Within r2SCAN+rVV10, a surface Ta atom (bonded to 10 Ta, and to Cl of the adsorbate; level with the adsorbate-free surface's top heavy atom) beside reacted ClF3 (split into Cl (on Ta) and 3 × F (on Ta)) on bare Ta(110) (coverage 0.81 per nm²) (remark: other products may be lower) is found to have a shortest bond length Ta-Ta of 2.79 Å, a longest bond length Ta-Ta of 3.39 Å and a bond length Ta-Cl (to the adsorbate) of 2.57 Å.